DFT results

| formula | space group | system | functional | remark | me* [m_0] |
|---|---|---|---|---|---|
| triclinic Cd3Br4Cl2 | No. 2 | biaxial ε∥ = -3.6%, (100) plane | r2SCAN+D3(BJ) | - | 0.31 |
| GeSi2 | P-3m1 | -2.4% uniaxial strain along [1-100] | rSCAN | - | 0.28 |
| orthorhombic GeSi2O6 | No. 21 | -1.5% biaxial strain parallel to (001), zero out-of-plane strain | DFT-PBEsol | - | 0.70 |
| orthorhombic Pb3ZrHf2O9 | No. 25 | - | DFT-r2SCAN | - | 0.33 |
| monoclinic Ba2SrTi3O9 | No. 6 | - | DFT-r2SCAN | - | 0.77 |
| ilmenite-type MgSnO3 | - | at a pressure of 2.5 GPa | rSCAN | - | 0.33 |
| Au2GeS3 | Fdd2 | - | DFT (LDA) | - | 0.38 |
| BiSeS | C2/m | - | DFT-r2SCAN | - | 0.26 |
| orthorhombic AlPb2TaO6 | No. 25 | keeping the ScPb2TaO6 lattice | DFT-PBE | doubtful | 0.41 |
| NbSe2Br2 | C2/m | +3.6% biaxial strain in the (001) plane, other dimensions held | DFT (LDA) | - | 0.56 |
| hexagonal NaSnP | No. 186 | biaxial ε∥ = +3%, (10-10) plane | RPBE | - | 0.28 |
| orthorhombic ScBa2TaO6 | No. 38 | keeping the ScPb2TaO6 lattice | DFT-PBE | - | 0.70 |